Computed values

| compound | space group | system | theory | remark | work function [eV] |
|---|---|---|---|---|---|
| La3Co2Ni4(010) | C2/m | 7.9 Å film | HSE06 | - | 2.95 |
| Ga2AsSb | P21 | (100) surface, 11.4 Å film | WC | - | 4.48 |
| VPtSSe3 | Cm | isolated sheet, 2 layers | LDA | doubtful | 5.13 |
| Sn3TeSe8 | - | Bi substituting for Se (next to 3 Sn) in a sheet, 1 in 24 | LDA | doubtful | 5.72 |
| NbPd8(100) | I4/mmm | 12.4 Å film | r2SCAN | - | 4.71 |
| CaRuCuSi2 | - | (100)-oriented slab, about 8 Å thick, with La for the outermost Ca | PBEsol | - | 3.75 |
| RuSn2(100) | I4/mcm | 15.9 Å film | MS-B86bl | - | 4.20 |
| Co2Pd6Ni(001) | Fmmm | 11.4 Å film | r2SCAN | - | 4.85 |
| fluorite-type PtSn2(110) | - | 9.1 Å film | vdW-DF3-opt1 | doubtful | 4.57 |
| Pd3CuGa2(110) | P4/mmm | 8.8 Å film | PBEsol | - | 4.86 |
| CaAuAl2(001) | Cmcm | 10.5 Å film | r2SCAN | - | 4.18 |
| TiCoSi(010) | P21/m | 3.6 Å film | PBEsol+SOC | - | 3.93 |